Computed values

first intermediate in the aqueous cleavage of the Ge-O bond of Ge(OH)3-OSi(OH)3 (a cluster model of SiGe's oxide) by HCl, 3 further explicit waters, etchant at 1 mol/L, its parts already together, associative path; at this point: adduct
functional: ωB97M-V/SMD//B3LYP-D4
Ge-O Wiberg bond order (bond to the leaving group): 0.69
intrinsic atomic orbital charge on the central Ge: 1.66 e
intrinsic atomic orbital charge on the leaving O: -0.98 e
Ge-Cl Wiberg bond order (new bond): 0.43

first transition state in the aqueous cleavage of the Ge-O bond of Ge(OH)3-OSi(OH)3 (a cluster model of SiGe's oxide) by H3PO4, 3 further explicit waters, etchant at 1 mol/L, associative path; at this point: Ge-O forms
functional: ωB97M-V/SMD//B3LYP-D4
Ge-O Wiberg bond order (bond to the leaving group): 0.71
intrinsic atomic orbital charge on the central Ge: 1.75 e
intrinsic atomic orbital charge on the leaving O: -0.98 e
Ge-O Wiberg bond order (forming bond): 0.21

first intermediate in the aqueous cleavage of the Ge-O bond of Ge(OH)2F-OSiH3 (a cluster model of SiGe's oxide) by HCl, 3 further explicit waters, etchant at 1 mol/L, its parts already together, associative path; at this point: adduct
functional: ωB97M-V/SMD//B3LYP-D4
Ge-O Wiberg bond order (bond to the leaving group): 0.73
intrinsic atomic orbital charge on the central Ge: 1.66 e
intrinsic atomic orbital charge on the leaving O: -0.97 e
Ge-Cl Wiberg bond order (new bond): 0.56

the first transition state in the aqueous cleavage of the Ge-O bond of Ge(OH)3-OGe(OH)3 (a cluster model of GeO2) by two HF, 3 further explicit waters, etchant at 1 mol/L, its parts already together, associative path; at this point: Ge-F forms and 2 H transfers
functional: ωB97M-V/SMD//B3LYP-D4
Ge-O Wiberg bond order (bond to the leaving group): 0.68
intrinsic atomic orbital charge on the central Ge: 1.76 e
intrinsic atomic orbital charge on the leaving O: -0.92 e
Ge-F Wiberg bond order (forming bond): 0.18

first intermediate in the aqueous cleavage of the Ge-O bond of Ge(OH)3-OSi(OH)3 (a cluster model of SiGe's oxide) by water, 3 further explicit waters, in pure water, associative path; at this point: adduct
functional: ωB97M-V/SMD//B3LYP-D4
Ge-O Wiberg bond order (bond to the leaving group): 0.61
intrinsic atomic orbital charge on the central Ge: 1.74 e
intrinsic atomic orbital charge on the leaving O: -1.01 e

third transition state in the aqueous cleavage of the Ge-O bond of Ge(OH)2F-OSiH3 (a cluster model of SiGe's oxide) by H2O2 (keeping its O-O bond), 3 further explicit waters, etchant at 1 mol/L, associative path; at this point: Ge-O breaks
functional: ωB97M-V/SMD//B3LYP-D4
Ge-O Wiberg bond order (bond to the leaving group): 0.07
intrinsic atomic orbital charge on the central Ge: 1.84 e
intrinsic atomic orbital charge on the leaving O: -0.90 e

Ge(OH)F2-OGe(OH)3 cluster model of GeO2 in the second intermediate state of germanium–oxygen bond scission by HF2⁻ in water, 3 further explicit waters, etchant at 1 mol/L, associative path; at this point: adduct
functional: ωB97M-V/SMD//B3LYP-D4
Ge-O Wiberg bond order (bond to the leaving group): 0.55
intrinsic atomic orbital charge on the central Ge: 1.82 e
intrinsic atomic orbital charge on the leaving O: -0.93 e

the first transition state in the aqueous cleavage of the Ge-O bond of Ge(OH)3-OGeH3 (a cluster model of GeO2) by OH⁻, 3 further explicit waters, etchant at 1 mol/L, associative path; at this point: Ge-O forms and H transfer
functional: ωB97M-V/SMD//B3LYP-D4
Ge-O Wiberg bond order (bond to the leaving group): 0.66
intrinsic atomic orbital charge on the central Ge: 1.70 e
intrinsic atomic orbital charge on the leaving O: -0.98 e
Ge-O Wiberg bond order (forming bond): 0.32

first intermediate in the aqueous cleavage of the Ge-O bond of Ge(OH)3-OH by HF, 3 further explicit waters, etchant at 1 mol/L, associative path; at this point: adduct
functional: ωB97M-V/SMD//B3LYP-D4
Ge-O Wiberg bond order (bond to the leaving group): 0.68
intrinsic atomic orbital charge on the central Ge: 1.77 e
intrinsic atomic orbital charge on the leaving O: -0.85 e
Ge-F Wiberg bond order (new bond): 0.47

third intermediate in the aqueous cleavage of the Ge-O bond of Ge(OH)F2-OGe(OH)3 (a cluster model of GeO2) by H3PO4, 3 further explicit waters, etchant at 1 mol/L, associative path; at this point: adduct
functional: ωB97M-V/SMD//B3LYP-D4
Ge-O Wiberg bond order (bond to the leaving group): 0.38
intrinsic atomic orbital charge on the central Ge: 1.78 e
intrinsic atomic orbital charge on the leaving O: -0.78 e

fourth transition state in the aqueous cleavage of the Ge-O bond of Ge(OH)3-OSiH3 (a cluster model of SiGe's oxide) by two HF, 3 further explicit waters, etchant at 1 mol/L, its parts already together, associative path; at this point: H transfer
functional: ωB97M-V/SMD//B3LYP-D4
Ge-O Wiberg bond order (bond to the leaving group): 0.48
intrinsic atomic orbital charge on the central Ge: 1.76 e
intrinsic atomic orbital charge on the leaving O: -0.90 e

the second transition state in the aqueous cleavage of the Ge-O bond of GeCl(OH)2-OGeH3 (a cluster model of GeO2) by HF, 3 further explicit waters, etchant at 1 mol/L, associative path; at this point: H transfer
functional: ωB97M-V/SMD//B3LYP-D4
Ge-O Wiberg bond order (bond to the leaving group): 0.61
intrinsic atomic orbital charge on the central Ge: 1.66 e
intrinsic atomic orbital charge on the leaving O: -0.81 e

the first intermediate in the aqueous cleavage of the Ge-O bond of GeCl(OH)2-OGeH3 (a cluster model of GeO2) by HF2⁻, 3 further explicit waters, etchant at 1 mol/L, associative path; at this point: adduct
functional: ωB97M-V/SMD//B3LYP-D4
Ge-O Wiberg bond order (bond to the leaving group): 0.73
intrinsic atomic orbital charge on the central Ge: 1.66 e
intrinsic atomic orbital charge on the leaving O: -0.91 e
Ge-F Wiberg bond order (new bond): 0.48

intermediate in the aqueous cleavage of the Ge-O bond of Ge(OH)3-OSiH3 (a cluster model of SiGe's oxide) by F⁻, 3 further explicit waters, etchant at 1 mol/L, associative path; at this point: adduct
functional: ωB97M-V/SMD//B3LYP-D4
Ge-O Wiberg bond order (bond to the leaving group): 0.57
intrinsic atomic orbital charge on the central Ge: 1.76 e
intrinsic atomic orbital charge on the leaving O: -0.99 e
Ge-F Wiberg bond order (new bond): 0.46

fourth transition state in the aqueous cleavage of the Ge-O bond of GeF3-OSiH3 (a cluster model of SiGe's oxide) by HF with H3O⁺, 3 further explicit waters, etchant at 1 mol/L, its parts already together, associative path; at this point: Ge-O breaks
functional: ωB97M-V/SMD//B3LYP-D4
remark: the vibrations don't confirm a saddle
Ge-O Wiberg bond order (bond to the leaving group): 0.03
intrinsic atomic orbital charge on the central Ge: 1.94 e
intrinsic atomic orbital charge on the leaving O: -0.84 e

the first transition state in the aqueous cleavage of the Ge-O bond of GeF3-OGe(OH)3 (a cluster model of GeO2) by HF with H3O⁺, 3 further explicit waters, etchant at 1 mol/L, its parts already together, associative path; at this point: Ge-O forms
functional: ωB97M-V/SMD//B3LYP-D4
Ge-O Wiberg bond order (bond to the leaving group): 0.86
intrinsic atomic orbital charge on the central Ge: 2.00 e
intrinsic atomic orbital charge on the leaving O: -0.91 e